* HfO2 (amorphous, 6.7 surface OH per nm²), N atom (bonded to 2 C and Hf; accepting an H bond from O) of intact adsorbed HfCp(NMe2)3, 0.84 nm⁻² coverage: r2SCAN on r2SCAN+rVV10 geometries (remark: one small patch, and a learned potential made the glass; at best metastable, as a reacted form is lower; a bond of the surface opens) ground-state QTAIM charge of N -1.27 e, Bader atomic charge q(N) in the core-hole final state, hole charge counted -1.20 e, number of electrons gained by the adsorbate on core-hole formation from Bader analysis, which overestimates the charge transfer 0.13
* orthorhombic Pca2_1 HfO2 with La and Sc on 6.25% and 6.25% of the cation sites and compensating V_O on 3.12% of the O sites, stress-free, one Hf28La2Sc2O62 SQS, monodomain, 1 = long axis, 3 = polarization direction with fluorite as the nonpolar reference: DFT (PBEsol) (remark: not checked against measurements) d33 -2.5 pm/V, d31 -1.7 pm/V, d32 -3.1 pm/V, d15 -2.5 pm/V, d24 6.7 pm/V, effective thin-film piezoelectric constant d33,f, clamped in plane, along c -3.99 pm/V
* a free-standing (011) film of 8 cation layers cut from monoclinic (P21/c) ZrO2, with 3 × (O replaced by 2 F) on each face per 38 Å² cell: r2SCAN+rVV10 (remark: not checked against measurements) percentage change from bulk in the separation of cation layers 1 and 2 (labelled from the surface inwards, mean of upper and lower faces) 4.3 %, percentage change from bulk in the separation of cation layers 2 and 3 (labelled from the surface inwards, mean of upper and lower faces) -2.9 %, percentage change from bulk in the separation of cation layers 3 and 4 (labelled from the surface inwards, mean of upper and lower faces) 5.9 %, percentage change from bulk in the separation of cation layers 4 and 5 (labelled from the surface inwards, mean of upper and lower faces) -3.6 %
* the gas-phase ion-pair formation e⁻ + Pt(CO)3(PH3) → Pt(CO)2(PH3)⁻ + CO⁺ + e⁻: r2SCAN-D4//ωB97X-D3(BJ) (remark: not checked against measurements) thermodynamic threshold energy at 0 K 13.75 eV
* amorphous InGaZnO4, O atom (bonded to 1 In, 1 Ga and 2 Zn; 3.05 Å from the defect) at interstitial H (charge -1; as H on metal; nearest metals Zn at 1.6 Å, Zn at 1.8 Å, Ga at 2.6 Å, Zn at 2.7 Å and In at 3.2 Å): HSE06 on r2SCAN geometries (remark: such values missed their lab check; a learned potential made the glass; usually not the lowest form at this charge) C_Q(¹⁷O) 3.01 MHz
* fluorinated bixbyite In2O3(111), with 3.4 F per nm², reaction In* + 3 F* + Hhfac(g) → In vacancy + InF2(hfac)(g) + HF(g) at a top In atom (originally bonded to 3 O and 3 F), 1.78 nm² cell: ωB97M-V//r2SCAN+rVV10 (remark: r2SCAN+rVV10 missed its lab check on which materials etch) ΔE_overall per atom removed 5.86 eV
* bare (100)-oriented silicon surface with asymmetric dimers in a primitive (2×2) pattern, Cl atom (in Cl2MoO; bonded to Mo; Cl-Mo 2.32 Å) of reacted MoOCl4 (split into Cl2MoO (on Si) and 2 × Cl (on Si)), 0.85 nm⁻² coverage: PBEsol ΔSCF on r2SCAN+rVV10 geometries (remark: not checked against measurements; other products may be lower; less sure, as electrons probably drifted into a level that the hole pulls down) Cl 2p3/2 BE shift (reference: Cl attached to Mo in MoOCl4 vapor) -1.55 eV
* Y–O bond cleavage in Y(OH)F(H2O)-OY(OH)2(H2O) (a cluster model of Y2O3) by HF in aqueous solution, 3 additional explicit water molecules, 1 M etchant, pathway in which the metal first binds the incoming group: ωB97M-V/C-PCM//B3LYP-D4 (remark: this method missed its lab check; in ωB97M-V/SMD it lies below a neighboring minimum, so is no barrier from that side; includes the metal's uptake of water; the metal may hold too few waters; forms with a further bridge, which can be much lower, were left out) ΔG‡ of TS2 (2 H transfers) measured from the separated reactants at 25 °C -122.0 kJ/mol
* Sn(NMe2)4 adsorbed on a free monolayer of MoS2, 0.72 intact molecules per nm²: r2SCAN+rVV10 smallest interatomic distance between non-bonded adsorbate H and surface S atoms 2.80 angstrom, largest change in Sn-N bond length on adsorption 0.012 angstrom
* RhSi (rhodium monosilicide) (Pnma), interstitial O: PBEsol + defect scattering theory (remark: not checked against measurements; only the initial slope, as a whole at.% may add far less) orientationally averaged specific residual resistivity (dilute limit) 162 μΩ cm per at.%
* amorphous mixed oxide of indium, gallium and zinc in the atomic proportions 2:1:3, In atom (neighbours O at 2.09, 2.10, 2.12, 2.19, 2.30 and 2.30 Å; nearest metal Zn at 3.03 Å; 2.33 Å from the defect) at interstitial H (charge +1; as a hydroxyl; nearest metals In at 2.3 Å, Zn at 2.5 Å, In at 2.6 Å, Zn at 3.0 Å and In at 3.1 Å): LAK on r2SCAN geometries (remark: such values missed their lab check, which had only other elements; a learned potential made the glass) indium-115 quadrupolar coupling C_Q -171 MHz, EFG asymmetry parameter η 0.59
* O vacancy near the amorphous HfO2/amorphous InGa3Zn2O8 interface, interface 1, depth 5.0 Å into a-InGa3Zn2O8, CN(Ga) = 2, CN(Zn) = 1: HSE06 hybrid DFT (remark: one site in one model; one charge is only metastable; the glass itself may hold the carrier; includes a wider rearrangement of the stack; a lower structure may be missing; this method missed its lab check; includes rebonding) configuration-coordinate difference ΔQ between the +2 and 0 charge states 24.4 amu^½ Å
* gaseous RhF(CO)2, name: dicarbonylfluororhodium: binary-encounter-Bethe (BEB) theory on Hartree-Fock orbitals with an ωB97M-V threshold (remark: not checked against measurements; Hartree-Fock's electronic state may differ from DFT's) kiz (Maxwellian, Te = 2 eV) 1.5e-16 m³/s, kiz (Maxwellian, Te = 3 eV) 1.3e-15 m³/s, kiz (Maxwellian, Te = 5 eV) 9.3e-15 m³/s, kiz (Maxwellian, Te = 10 eV) 5.6e-14 m³/s
* gas-phase reaction InMe2I → InMe2 + I: CCSD(T)//PBE0-D3(BJ) (remark: not checked against measurements) BDE_298 308.5 kJ/mol
* elementary reaction SiF4* → SiF3* + F* on Si-terminated MoSi2(112) (tetragonal phase) at a preadsorbed Si coverage of 7.3 nm⁻², slab cell with a surface area of 1.24 nm²: harmonic transition-state theory on rev-vdW-DF2 (remark: this method missed its lab check on clean surfaces' barriers; the surface itself rearranges; the layer rearranges into a lower form than its reference; the search may have missed a lower arrangement of the layer) log10(k_rev/s⁻¹) at 300 °C, per site at unit coverages 1.6
* amorphous Ga-Zn oxide (Ga:Zn = 1:5), O vacancy (charge +1; the missing O was bonded to 1 Ga and 3 Zn; nearest metals Ga at 1.7 Å, Zn at 1.9 Å, Zn at 2.2 Å, Zn at 2.7 Å and Zn at 3.3 Å): HSE06 hybrid DFT (remark: not checked against measurements; a learned potential made the glass; the structure isn't a minimum in HSE06) energy above the average of the two neighbouring charge states (positive values indicate a form that is never stable) 1.31 eV
* In2O3 (Ia-3) with Ga on 3.12% of the In sites (9.5×10²⁰ cm⁻³), periodic array of neutral dopants, site beside 6 O, at the undoped r2SCAN lattice, site symmetry -3, no spin-orbit coupling: LAK on r2SCAN geometries (remark: not checked against measurements; another form is close in energy, and other methods may prefer it) energy shift of the top of the valence band on doping, with the cores of the host atoms lined up 0.015 eV, Bloch character retained by the valence band edge 98 %, Ga contribution to the valence band maximum 0.2 %, host-core-aligned shift of the conduction band minimum (CBM) with doping -0.016 eV, unfolded weight at the conduction band edge Ec 100 %, atom-projected weight of Ga at the conduction band edge EC 1.7 %
* a (001) superlattice of anatase TiO2 and SnO2, 1 and 1 cation planes in turn, stress-free: DFT-LDA (remark: not checked against measurements) energy relative to 0.5 anatase TiO2 + 0.5 rutile SnO2 261.9 meV per formula unit
* amorphous mixed oxide of indium, gallium and zinc in the atomic proportions 2:2:1, In atom (bonded to 6 O; 3.38 Å from the defect) at interstitial H (charge +1; as a hydroxyl; nearest metals Ga at 2.3 Å, Ga at 2.5 Å, Ga at 2.5 Å, In at 2.6 Å and Zn at 3.0 Å): HSE06 on r2SCAN geometries (remark: such values missed their lab check, which had only other elements; a learned potential made the glass) indium-115 quadrupolar coupling C_Q -208 MHz
* the gas-phase ion-pair formation e⁻ + Si(NMe2)(OH) → Si(OH)⁺ + NMe2⁻ + e⁻: ωB97M-V//ωB97X-D3(BJ) (remark: not checked against measurements) thermodynamic threshold energy at 0 K 10.00 eV
* wurtzite Al0.67Sc0.33N with Ga on 16.7% of the cation sites, stress-free, one quasi-random Al24Sc16Ga8N48 cell: DFT-LDA cell parameter a 3.249 angstrom, unit-cell edge c 4.985 angstrom
* H-covered Si(111), neutral P atom on Si's site, in-plane supercell area 1.15 nm²: HSE06-D3(BJ)//r2SCAN+rVV10 (remark: r2SCAN+rVV10 missed its lab check) segregation energy from the eighth atomic layer to the top atomic layer (negative if favourable) 0.16 eV, segregation energy from the eighth atomic layer to the second atomic layer (negative if favourable) -0.03 eV, segregation energy from the eighth atomic layer to the third atomic layer (negative if favourable) 0.01 eV, segregation energy from the eighth atomic layer to the fourth atomic layer (negative if favourable) 0.01 eV, segregation energy from the eighth atomic layer to the top atomic layer, with that site's H gone to the gas as ½ H2 (negative if favourable) -0.53 eV
* the gas-phase reaction Te(OiPr)2 + H2O → Te(OH)(OiPr) + iPrOH: transition-state theory on CCSD(T)//PBE0-D3(BJ) (remark: not checked against measurements; the barrier from the reactants' complex may be much higher) decadic logarithm of the rate per molecule (s⁻¹) at T = 200 °C with 100 Pa of the co-reactant -5.3, decadic logarithm of the rate per molecule (s⁻¹) at T = 300 °C with 100 Pa of the co-reactant -4.0, decadic logarithm of the rate per molecule (s⁻¹) at T = 400 °C with 100 Pa of the co-reactant -3.1
* wurtzite GaN doped with Be on 18.8% of cation sites and charge-compensated by vacancies on 6.25% of the N sites, σ = 0, monodomain, single SQS configuration, Ga39Be9N45: DFT-LDA (remark: not checked against measurements) elastic tensor component C11 316 GPa, elastic tensor component C12 123 GPa, elastic tensor component C13 94 GPa, elastic tensor component C33 354 GPa, elastic tensor component C44 82 GPa